When ScRh2Pt in P4/mmm is calculated with r2SCAN, the DOS near EF (about ±0.4 eV) is 0.801 states/eV per atom.

We ran vdW-DF3-opt2 on an iridium-for-cobalt substitution (Ir(Co)) (next to 6 Ge and 3 Hf) in HfCoGe in P-62c (1 of 12 replaced) and found that its DOS near EF (about ±0.4 eV) is 0.443 states/eV per atom.

We ran HISS on YPd3S4 in Pm-3n and found that its DOS near EF (about ±0.4 eV) is 0.245 states/eV per atom.

When InBi in P-6m2 is calculated with r2SCAN+SOC (remark: doubtful: the cells may differ in a second way, such as a distortion that only some of them made, so their differences needn't come from the stated change), the DOS near EF (about ±0.4 eV) is 0.485 states/eV per atom.

We ran PBEsol on Y substituting for Hf in ScHfZr2 in P4/mmm (1 in 8) and found that its DOS near EF (about ±0.4 eV) is 1.375 states/eV per atom.

When a neutral lithium interstitial defect (Li(i)) in GaGe2Sb in I-42d (32-site supercell) is calculated with PBEsol, the DOS near EF (about ±0.4 eV) is 0.203 states/eV per atom.

We ran PBEsol on a neutral Nb interstitial in Rb2NbCl6 in Fm-3m (36-atom cell) and found that its DOS near EF (about ±0.4 eV) is 0.741 states/eV per atom.

When a neutral tellurium interstitial (Te(i)) in W2TiMoTe8 in Pmm2 (24-site supercell) is calculated with r2SCAN+rVV10, the DOS near EF (about ±0.4 eV) is 0.244 states/eV per atom.

When a neutral Ag vacancy in Rh2AgGa2 in P4/mbm (30-atom cell) is calculated with HSEsol, the DOS near EF (about ±0.4 eV) is 0.296 states/eV per atom.

We ran r2SCAN+rVV10 on a lead-for-indium substitution (Pb(In)) in InGa2 in Fd-3m (1 of 8 replaced) (remark: doubtful) and found that its DOS near EF (about ±0.4 eV) is 0.454 states/eV per atom.

When an indium-for-gallium substitution (In(Ga)) in Zr4GaSi in I422 (1 of 4 replaced) is calculated with HSE06, the DOS near EF (about ±0.4 eV) is 0.622 states/eV per atom.

When Mg3Pd2Ag3 in P-62m is calculated with PBEsol, the DOS near EF (about ±0.4 eV) is 0.323 states/eV per atom.